First-principles data

Crystal  Symmetry  Case  Functional  Remark  Result
trigonal InB₃P₄  P3m1  -  r2SCAN+rVV10  -  atomic volume 14.8 Å3/atom
monoclinic InScY₆N₈  P2/m  +1.6% uniaxial strain along [100]  r2SCAN meta-GGA  -  direction-averaged hole mass mh (harmonic mean) 0.483 mₑ; strain energy 2.975 meV per atom; uniaxial normal stress (compression negative) 4.401 GPa
monoclinic NiLaBaPO₆  Cm  -  DFT (PBEsol)  -  average nearest-neighbor distance at the 6-coordinate P site 1.742 Å
monoclinic VTiHfSe₆  Cm  +1.5% uniaxial strain along [010]  rev-vdW-DF2  -  magnetic moment 0.13 μB per atom
A15 Nb₃Ge  -  -1% biaxial strain in the (111) plane  HSE06 hybrid DFT  doubtful: the cells may differ in a second way, such as a distortion that only some of them made, so their differences needn't come from the stated change  N(E) within ~0.2 eV of EF 0.975 states/eV per atom
trigonal Ir₂NiSi₂  P-3m1  -  PET-OMat-S (machine-learned potential)  -  atomic volume 13.7 Å3/atom
TlSe-type GaInSe₂  -  +0.8% uniaxial strain along [110]  DFT (PBEsol)  -  atomic volume 24.6 Å3/atom
orthorhombic GaFe₂Mn₄Ge  Pmmm  -  r2SCAN meta-GGA  -  near-EF spin polarization 26.02 %; largest local magnetic moment (spin contribution) 2.708 μB
orthorhombic Cu₃Ni₂  Immm  +2% biaxial strain in the (100) plane  MEAM (force field)  -  atomic volume 11.7 Å3/atom
monoclinic BiYNa₂O₄  P2/m  -  MACE-MPA-0 (machine-learned potential)  -  GH 40.83 GPa; Young's modulus (Voigt–Reuss–Hill average) 103.2 GPa; Voigt-Reuss-Hill Poisson ratio ν_VRH 0.264; longitudinal acoustic velocity (polycrystalline average) 4.751 km s⁻¹; transverse sound velocity vt of the polycrystalline aggregate 2.690 km s⁻¹; elastic-constant Debye temperature TD 361.1 K
CaIn5O8  F-43m  -  r2SCAN meta-GGA  -  D_calc 6.135 g/cm^3; mean nearest-neighbour distance 2.192 Å; lattice constant a 9.297 Å; average nearest-neighbor distance at the 4-coordinate Ca site 2.242 Å
Zn4O3S  I-42m  +1.6% uniaxial strain along [110]  HSE06 hybrid DFT  -  computed VBM–CBM gap 2.27 eV
trigonal In₃GaN₃As  P3m1  -  MS2  doubtful: it includes the strain energy of another functional's geometry  formation energy 0.09 eV/atom
rhombohedral Ca₃TeO₆  R-3  -  r2SCAN meta-GGA  -  average electron effective mass 0.53 mₑ
rhombohedral BiScPb₂O₆  R-3  -  TPSS  -  computed direct band gap 1.357 eV
MnRh2Si  Fm-3m  -  r2SCAN meta-GGA  -  N(E) within ~0.2 eV of EF 0.291 states/eV per atom; mean magnitude of the group velocity on the Fermi surface 5.537 10⁵ m/s; near-EF spin polarization 71.55 %; GH 73.18 GPa; Young's modulus (Voigt–Reuss–Hill average) 198.3 GPa; elastic modulus C11 285.8 GPa
trigonal SnCdPbS₃  P3m1  -  DFT (PBEsol)  -  direction-averaged hole mass mh (harmonic mean) 0.411 mₑ; GH 26.56 GPa; Young's modulus (Voigt–Reuss–Hill average) 70.46 GPa; elastic modulus C11 101.7 GPa; elastic modulus C12 51.24 GPa
trigonal Ti₂N₂Se  P-3m1  on the lattice of Ti2N2S  r2SCAN meta-GGA  -  elastic modulus C33 341.1 GPa; elastic modulus C44 122.3 GPa; Voigt-Reuss-Hill Poisson ratio ν_VRH 0.306; longitudinal acoustic velocity (polycrystalline average) 7.806 km s⁻¹; transverse sound velocity vt of the polycrystalline aggregate 4.125 km s⁻¹; elastic-constant Debye temperature TD 597.9 K
V2Co4PtGeSi4  I4mm  at 10 GPa  DFT (PBEsol)  -  N(E) within ~0.4 eV of EF 0.654 states/eV per atom; largest local magnetic moment (spin contribution) 0.000 μB
tetragonal CuMn₄Hf₅  P4/mmm  -  r2SCAN meta-GGA  -  N(E) within ~0.2 eV of EF 0.904 states/eV per atom; near-EF spin polarization -31.08 %; largest local magnetic moment (spin contribution) 3.381 μB
trigonal Al₂TaHf₃C₂  P3m1  -  r2SCAN meta-GGA  -  lattice constant a 3.202 Å; lattice constant c 14.27 Å; D_calc 10.41 g/cm^3; mean nearest-neighbour distance 2.407 Å
monoclinic Pt₂Ta₂HfS₁₀  C2/m  -  r2SCAN meta-GGA  -  reflectance R at λ = 589 nm 36.09 %; real part of the complex refractive index at 589 nm 3.105; optical extinction coefficient at a wavelength of 589 nm 1.607; real part of the complex refractive index at 193 nm 2.072; optical extinction coefficient at a wavelength of 193 nm 1.519
trigonal Al₃YB₂N₆  P3m1  at 10 GPa  DFT (PBEsol)  doubtful  average electron effective mass 1.69 mₑ
CsCoS2  R3m  on the lattice of CsIrS2  r2SCAN meta-GGA  -  mean nearest-neighbour distance 2.650 Å; average nearest-neighbor distance at the 6-coordinate Co site 2.410 Å
tetragonal AlGaZnS₄  I-4  at 0.5 GPa  DFT (PBEsol)  -  direction-averaged hole mass mh (harmonic mean) 0.492 mₑ
trigonal GaTaHfC  P-3m1  -  PET-MAD-S 1.6 (machine-learned potential)  without LO-TO splitting  highest optical phonon frequency at Γ 600 1/cm
cubic CsSbN₂  Fd-3m  at 2 GPa  LC-ωPBE  -  computed VBM–CBM gap 7.42 eV
tetragonal NbCoMnSi₂  I-4m2  -  MACE-MPA-0 (machine-learned potential)  not the ground state  softest optical mode frequency at q = 0 (negative if unstable) 121.1 1/cm
trigonal Bi₄In₂CuAu  P3m1  -0.5% biaxial strain in the (0001) plane  r2SCAN meta-GGA  -  N(E) within ~0.2 eV of EF 0.458 states/eV per atom; strain energy 0.307 meV per atom; mean in-plane stress σ∥ (positive = tensile) -0.320 GPa
monoclinic Sn₂CdO₂I₂  C2/m  -  r2SCAN+rVV10  -  D_calc 6.035 g/cm^3; mean nearest-neighbour distance 2.403 Å; lattice constant a 12.68 Å; cell length b 3.903 Å; lattice constant c 8.436 Å; conventional unit-cell parameter β 123.1 degrees
Sr2TiBiS6  R-3  -  OFR2  -  computed VBM–CBM gap 0.00 eV
tetragonal PdNiYb₂Sb₂  P-4m2  -  DFT (PBEsol)  doubtful: the average over energy may be far from the value at the Fermi level itself, and can even change the other way  N(E) within ~0.2 eV of EF 4.519 states/eV per atom